According to PBEsol, the (110) Na<sub>2</sub>PS<sub>3</sub> surface in C2/m (5.6 Å thick film) has an avg. NN distance r<sub>NN</sub> of 2.283 Å, a distance between the top and bottom atomic planes of the slab of 4.271 Å and a shortest interatomic distance of 2.017 Å. At the PBEsol level, the (0001) D019 Mg<sub>3</sub>Sn surface (7.8 Å thick film) (remark: doubtful) shows a near-Fermi-level density of states (DOS, window half-width ≈ 0.2 eV) of 0.591 states/eV per atom. At the PET-MAD-S 1.6 (machine-learned potential) level, W<sub>6</sub>C<sub>5</sub> in C2/m shows a bulk elastic modulus of 362 GPa. At the PBEsol level, a neutral vacancy on the Si sublattice in TiSi in Cmmm (Ti-rich limit, 32-atom supercell) shows a ΔE<sub>f</sub> of 1.04 eV. According to PET-MAD-S 1.6+D3(BJ) (machine-learned potential), Zn5Se2Te3 in R3m (remark: without LO-TO splitting) has an ω<sub>max</sub>(Γ) of 231 1/cm. According to r2SCAN, a neutral vacancy on the As sublattice (site 5 of 5) in In<sub>6</sub>PAs<sub>5</sub> in Cm (calculated in a cell of 36 atoms) has an average outward relaxation of the first-neighbor shell around the defect of -0.226 Å and a largest host-atom relaxation distance of 0.725 Å. According to PBE, a neutral vacancy on the Zr sublattice (8-fold site) in Zr<sub>4</sub>Al<sub>3</sub> in Cmmm (calculated in a cell of 28 atoms) has an average outward relaxation of the first-neighbor shell around the defect of -0.079 Å and a largest host-atom relaxation distance of 0.435 Å. According to PBEsol, Al<sub>3</sub>InN<sub>4</sub> in P-43m has a highest Γ-point phonon frequency of the simulation cell of 674.3 1/cm and a mixing energy relative to AlN and InN in the F-43m structure of 48.87 meV per atom. According to PBEsol+D3(BJ), a neutral vacancy on the S sublattice in Be<sub>4</sub>Se<sub>3</sub>S in P-43m (calculated in a cell of 64 atoms) has a calculated maximum bandgap in the neighbourhood of the Fermi energy of 2.531 eV and a calculated energy gap between occupied and unoccupied states of 2.531 eV. At the r2SCAN+SOC level, a substitutional Ta impurity at the Nb site in a sheet of NbWS<sub>4</sub> (1-in-6 replacement) shows a work function of 6.07 eV. According to LDA, the (111) fluorite-type CoSi<sub>2</sub> surface (9.2 Å thick film) has a near-Fermi-level density of states (DOS, window half-width ≈ 0.2 eV) of 0.649 states/eV per atom. According to PBE, a substitutional Ga impurity at the Ge site in HfTiSiGe in Pmmm (x_Ga = 12.5%) has a near-Fermi-level density of states (DOS, window half-width ≈ 0.4 eV) of 0.583 states/eV per atom. At the LDA (VWN) level, a slab cut parallel to the (001) plane of Co<sub>3</sub>Pd<sub>2</sub> (approx. thickness: 8 Å, orientation: {210} (parent cubic basis)) shows a net magnetization of 1.23 μ_B/atom. According to optB88-vdW, the (100) Lu<sub>2</sub>Pd<sub>2</sub>In surface in P4/mbm (7.6 Å thick film) has a work function of 3.06 eV. At the PBEsol level, the (11-20) MgBi<sub>2</sub>TiO<sub>6</sub> surface in R-3 (11.3 Å thick film) shows an E<sub>vac</sub> − E<sub>CBM</sub> of 3.76 eV. At the LDA level, a two-dimensional crystal of Bi<sub>2</sub>Te<sub>2</sub>Se in R-3m (1-layer slab) shows a formation enthalpy of -0.22 eV/atom. At the SevenNet-0 (machine-learned potential) level, BaFe2PAs in I4mm (remark: without LO-TO splitting) shows an ω<sub>max</sub>(Γ) of 342 1/cm. At the r2SCAN level, a neutral vacancy on the Zr sublattice (site 1 of 2) in HfZr<sub>2</sub>TiSi<sub>4</sub> in Pm (calculated in a cell of 32 atoms) shows an average outward relaxation of the first-neighbor shell around the defect of -0.085 Å and a largest host-atom relaxation distance of 0.129 Å. According to PBEsol, the (100) surface of FeNiTlS2 in I-4m2 (5.5 Å film) (remark: not the ground state) has an avg. NN distance r<sub>NN</sub> of 2.284 Å, a distance between the top and bottom atomic planes of the slab of 4.625 Å and a shortest interatomic distance of 2.043 Å. According to HSE06@PBE, the (010) Ga<sub>3</sub>PAs<sub>2</sub> surface in Imm2 (11.8 Å thick film) has a calculated minimum vertical band gap of 1.997 eV. According to r2SCAN, a neutral vacancy on the P sublattice (site 2 of 2) in MgSiP<sub>2</sub>O<sub>8</sub> in Amm2 (24-site supercell, all Δμ = 0 relative to the elemental phases) (remark: doubtful) has a ΔE<sub>f</sub> of 12.99 eV. At the r2SCAN level, In substituting for Cd in chalcopyrite CdGeP2 in I-42d (25% In) shows a cell parameter a of 5.793 Å, a unit-cell parameter c of 10.91 Å, a ⟨d<sub>NN</sub>⟩ (dopant site, 4-fold coordination) of 2.567 Å and a relative change in mean atomic volume of 1.872 %. At the PET-OMat-S+D3(BJ) (machine-learned potential) level, a neutral vacancy on the O sublattice (3-fold site) in monoclinic ZrO<sub>2</sub> (Zr-rich limit, 24-atom supercell) shows a ΔE<sub>f</sub> of 1.06 eV. At the PBEsol level, Ga3AlAsP2Sb in Pmm2 shows a cell volume per atom of 22.7 Å³ per atom. According to rVV10, Te<sub>5</sub>Se in C2 has a G<sub>VRH</sub> of 15.41 GPa, a VRH Young's modulus of 38.97 GPa, a mixing energy relative to Te and Se in the P3121 structure of -2.084 meV per atom, an isotropic Poisson ratio (VRH) of 0.264, an isotropic aggregate V<sub>P</sub> of 2.873 km s⁻¹ and a transverse acoustic velocity v<sub>T</sub> in polycrystalline form of 1.626 km s⁻¹. According to PBE+D3(BJ), BiPbP12 in P-1 (remark: doubtful: it includes the strain energy of another functional's geometry) has a mixing energy relative to BiP<sub>6</sub> and PbP<sub>6</sub> in the C2/m structure of -1.788 meV per atom. According to PBEsol, the (010) surface of Ru2PtNi in Cm (4.0 Å film) has a surface energy of 2.89 J/m^2. At the PBEsol level, the (001) surface of KO4I in I41/a (13.0 Å film) shows a calculated minimum vertical band gap of 2.606 eV. At the PBEsol level, InGaO3 in R3c shows a formation enthalpy of -1.79 eV/atom. At the vdW-DF-C09 level, HfNb<sub>5</sub>N<sub>6</sub> in P-6m2 shows a near-Fermi-level density of states (DOS, window half-width ≈ 0.4 eV) of 0.240 states/eV per atom. At the PBE level, the (11-20) GaAlN<sub>2</sub> surface in P3m1 (7.9 Å thick film) shows an E<sub>vac</sub> − E<sub>CBM</sub> of 3.50 eV. At the MACE-MPA-0 (machine-learned potential) level, the (100) FeCoB<sub>2</sub> surface in Pmn2<sub>1</sub> (9.0 Å thick film) shows a surface energy of 2.74 J/m^2.